DFT results

GGA-PBE gives rhombohedral antimony [R3̄m, #166] (+2.4% biaxial strain in the (0001) plane) a strain normal to the (0001) plane of -2.462 %.
PET-OMat-S (machine-learned potential) gives Zr2CrSi6 [C222] a lowest optical phonon at the zone centre (negative if imaginary) of 116.5 cm⁻¹.
PBE+U gives Pt₃NiO₄ [R3̄, #148] a magnetic moment of 0.18 μB per atom.
SCAN predicts that HfTaC₂ [Pm, #6] has a density of states within about 0.4 eV of the Fermi level of 0.238 states/eV per atom.
LDA gives PdCo₅ [P6̄m2, #187] (+2.4% biaxial strain in the (11-20) plane) a magnetic moment of 1.43 μB per atom.
GGA-PBE predicts that CuZn₄ [C2/m, #12] (+2% uniaxial strain along [100]) has a longest distance from Cu to its first shell of neighbours of 2.728 Å and a mean transverse strain of -0.434 %.
HSE06@PBE predicts that Mg₂LaNbO₆ [C2/m, #12] has a calculated smallest direct gap of 4.843 eV.
GGA-PBEsol predicts that SrPbTi₂O₆ [Pmm2, #25] (-0.75% biaxial strain in the (010) plane) (remark: doubtful) has a hole mass (harmonic mean over directions) of 0.899 m_e.
SevenNet-0 (machine-learned potential) predicts that InCrCN [P4/mmm, #123] has an elastic constant C44 of 82.94 GPa, a Poisson's ratio (Hill average) of 0.350, a longitudinal speed of sound in a polycrystal of 6.445 km/s, a transverse speed of sound in a polycrystal of 3.093 km/s and an elastic Debye temperature of 455.6 K.
MACE-MPA-0 (machine-learned potential) gives HfTa₂C₃ [I4/mmm, #139] a bulk modulus of 343 GPa.
WC predicts that titanium dioxide [P4₂/nmc, #137] has a formation energy of -3.24 eV per atom. In the lab, TiO2 (phase not stated) shows a formation enthalpy of -944.7 kJ/mol, or -3.264 eV/atom (298 K).
PET-OMAD-S+D3(BJ) (machine-learned potential) predicts that YPbPI₂ [P6̄m2, #187] has a formation energy of -0.57 eV per atom.
GGA-PBEsol gives ZrSn₃S₈ [R3̄m, #166] a calculated band gap of 0.57 eV.
r²SCAN predicts that Nb₃W₃Co₆Ag [Cm, #8] has a lattice constant a of 8.379 Å, a lattice constant b of 4.850 Å, a lattice constant c of 9.099 Å, a density of 12.20 g/cm³, a mean distance to the nearest neighbour of 2.457 Å and a β of the conventional cell of 107.9 °.
HSE06+D3(BJ) predicts that rock-salt calcium telluride (at 0.5 GPa) has a calculated smallest direct gap of 3.565 eV.
PET-OMat-S (machine-learned potential) gives YAlN₂ [P3m1, #156] an elastic constant C44 of 39.04 GPa, a Poisson's ratio (Hill average) of 0.356, a longitudinal speed of sound in a polycrystal of 6.677 km/s, a transverse speed of sound in a polycrystal of 3.154 km/s and an elastic Debye temperature of 433.4 K.
GGA-PBEsol gives TiPt₃Si₄ [Pm, #6] (at 6 GPa) a density of states within about 0.2 eV of the Fermi level of 0.568 states/eV per atom.
RPBE predicts that PdPt3 [Pm-3m] (remark: without LO-TO splitting) has a highest zone-center phonon of 198 cm⁻¹.
Tersoff (force field) gives C₂Si [P3m1, #156] (-2.4% biaxial strain in the (0001) plane) an energy relative to the unstrained cell of 324.3 meV/atom and a mean in-plane stress, positive in tension of -179.1 GPa.
GGA-PBEsol gives Ta₂Mo₂Co₁₁Ni [Amm2, #38] (-2.25% biaxial strain in the (001) plane, other dimensions held) a mean distance to the nearest neighbour of 2.412 Å, a shortest distance from Ta to its first shell of neighbours of 2.483 Å and a longest distance from Ta to its first shell of neighbours of 2.522 Å.
rev-vdW-DF2 gives ordered Sn₀.₅Ge₀.₅O [P4/nmm, #129] (+1.6% biaxial strain in the (001) plane, other dimensions held) an electron effective mass of 0.30 electron masses.
GGA-PBE predicts that SnWO5 [Pm] has a calculated band gap of 0.76 eV.
r²SCAN gives a two-dimensional crystal of Sb₂STe₂ (+1.2% biaxial strain in its plane) an energy relative to the unstrained cell of 1.180 meV/atom and a mean in-plane stress, positive in tension of 0.528 N/m.
PET-OMat-S (machine-learned potential) gives Fe₂PtNi₅ [Pmmm, #47] (remark: without LO-TO splitting) a highest zone-center phonon of 260 cm⁻¹.
LDA gives potassium bifluoride [I4/mcm, #140] (+0.75% uniaxial strain along [100]) a lowest optical phonon at the zone centre (negative if imaginary) of 102.0 cm⁻¹, a mean electronic relative permittivity of 2.025 and a long-wavelength refractive index (mean over directions) of 1.423. When unstrained KHF2 (I4/mcm) is measured, the refractive index is 1.342 (single crystal, at 589 nm, along c).
rev-vdW-DF2 gives NbWS2Te2 [P-6m2] a volume of 21.9 Å³ per atom.
SevenNet-l3i5 (machine-learned potential) gives La₅ScO₉ [P3m1, #156] (remark: without LO-TO splitting) a highest zone-center phonon of 615 cm⁻¹.
GFN1-xTB (tight binding) gives omega-phase titanium a lowest optical phonon at the zone centre (negative if imaginary) of -44.81 cm⁻¹.
GLLB-SC predicts that ZrSn₂S₆ [C2/m, #12] (-1.5% biaxial strain in the (001) plane) has a hole mass (harmonic mean over directions) of 0.807 m_e.
PBE+D3(BJ) gives WVS₃Se [P3m1, #156] a formation energy of -0.90 eV per atom.
GGA-PBEsol predicts that wurtzite indium phosphide [P6₃mc, #186] has a lowest optical phonon at the zone centre (negative if imaginary) of 50.01 cm⁻¹.
SCAN gives tungsten triselenide [P4/mbm, #127] (remark: doubtful: it includes the strain energy of another functional's geometry) a formation energy of 0.03 eV per atom.